Calculated properties

At the HSE12 level, a neutral missing Al atom (12-fold site) in PtAl₃ (Cmcm, orthorhombic) (32-site supercell) shows a density of states within about 0.4 eV of the Fermi level of 0.236 states/eV per atom. At the PBEsol level, a neutral Al-on-Ca antisite defect (4-fold site) in Ca₄ZnAl (P4/mmm, tetragonal) (24-site supercell) shows a density of states within about 0.4 eV of the Fermi level of 0.716 states/eV per atom. According to HSE06, a neutral missing Pt atom (12-fold site) in CoPt₄Ni₃Si₄ (Pm, monoclinic) (24-site supercell) has a density of states within about 0.4 eV of the Fermi level of 0.188 states/eV per atom. According to LDA, Hf₂TiNi₄Si₄ (Immm, orthorhombic) has a density of states within about 0.4 eV of the Fermi level of 0.437 states/eV per atom. At the rVV10 level, a neutral missing Se atom (site 4 of 8) in Ta₃WSe₈ (Cm, monoclinic) (36-site supercell) shows a density of states within about 0.4 eV of the Fermi level of 0.384 states/eV per atom. At the LDA level, W substituting for Ir in Cu3Au-type TiIr₃ (W doping level: 8.33%) shows a density of states within about 0.4 eV of the Fermi level of 0.691 states/eV per atom. According to LDA, Cr substituting for vanadium (next to 12 V and 2 Zn) in V₈Zn (I4/mmm, tetragonal) (1 in every 24 substituted) has a density of states within about 0.4 eV of the Fermi level of 1.262 states/eV per atom. At the PBEsol level, Ga substituting for Si in BaZnSi (P6₃/mmc, hexagonal) (Ga doping level: 12.5%) shows a density of states within about 0.4 eV of the Fermi level of 0.512 states/eV per atom. At the BEEF-vdW level, MoWB (P4/mbm, tetragonal) shows a density of states within about 0.4 eV of the Fermi level of 0.593 states/eV per atom. According to r²SCAN, an atomically thin sheet of HfTiVSe₆ has a density of states within about 0.4 eV of the Fermi level of 0.324 states/eV per atom, a spin polarisation near the Fermi level of 65.72 % and a largest spin moment on one atom of 1.458 μB. At the r²SCAN level, 4H-BaRuO3 (P63/mmc) shows a density of states within about 0.4 eV of the Fermi level of 0.587 states/eV per atom. According to LDA, Te substituting for S (6-fold site) in Nb3S4 (P63/m) (1 in 16) has a density of states within about 0.4 eV of the Fermi level of 0.464 states/eV per atom. According to r2SCAN+SOC, LaPdGa (P-6m2) has a density of states within about 0.4 eV of the Fermi level of 0.720 states/eV per atom. According to HSE06, Zr₆RhSb₂ (P31m, trigonal) has a density of states within about 0.4 eV of the Fermi level of 0.563 states/eV per atom. According to vdW-DF3-opt1, Pt substituting for Co (14-fold site) in Ru2RhCo2Al5 (P1) (1 in 6) has a density of states within about 0.4 eV of the Fermi level of 0.413 states/eV per atom. At the optB86b-vdW level, a neutral Mn-on-Y antisite in YMn2B2 (I4/mmm) (25-atom cell) shows a density of states within about 0.4 eV of the Fermi level of 0.747 states/eV per atom, a spin polarisation near the Fermi level of 7.96 %, a net spin moment of the cell of 18.57 μB and a largest spin moment on one atom of 3.896 μB.